Computed values

RPBE on rescaled r2SCAN geometries run on Al in Fm-3m, He trapped at a vacancy (remark: not checked against measurements) finished: base-10 logarithm of the number of vacancies per host atom needed to bind half of the helium atoms at 100 °C = -33.5, base-10 logarithm of the number of vacancies per host atom needed to bind half of the helium atoms at 400 °C = -18.4, base-10 logarithm of the number of vacancies per host atom needed to bind half of the helium atoms at 800 °C = -11.3